First-principles data

DFT (r2SCAN) run on trivalent Si (bonded to one Ge, one O and one Si) with added H near the interface of the HfO2/SiO2 gate dielectric with strained Si0.5Ge0.5(001) lattice-matched to Si, 0.6 Å below interface 1 on the Si0.5Ge0.5 side, top SiO2/Si0.5Ge0.5(001) interface (remark: one site in one model; a lower structure may be missing; the same calculation in HSE06 missed its lab check) finished: binding energy (positive if bound) relative to interstitial H 6.7 Å into the Si0.5Ge0.5 (Fermi level at mid-gap of Si0.5Ge0.5) = 2.55 eV, binding energy (positive if bound) relative to interstitial H 6.7 Å into the Si0.5Ge0.5 (Fermi level at the CBM of Si0.5Ge0.5) = 2.34 eV